According to vdW-DF2, monoclinic AuPS<sub>2</sub> in Pm, #6 (+2% biaxial strain in the (100) plane, other dimensions held) has a lowest optical phonon at the zone centre (negative if imaginary) of 52.54 cm⁻¹.
At the BEEF-vdW level, MgNiCuSn in F-43m shows a density of states within about 0.2 eV of the Fermi level of 0.306 states/eV per atom, a mean Fermi velocity of 8.941 10⁵ m/s, a shear modulus (Hill average) of 35.61 GPa, a Young's modulus (Hill average) of 94.49 GPa, an elastic constant C11 of 110.1 GPa and an elastic constant C12 of 81.28 GPa.